Computed values

At the a learned potential, on a structure that it relaxed and DFT didn't level, Zr9Pb2C8 [No. 166] (partner: Au(111), face: (0 0 1)) shows a work of adhesion to Au(111) by a learned potential, on a structure that it relaxed and DFT didn't of 1.65 J/m², a wetting ratio with Au(111) by a learned potential, on a structure that it relaxed and DFT didn't of 0.59 and an energy of the interface with Au(111) by a learned potential, on a structure that it relaxed and DFT didn't of 0.05 J/m².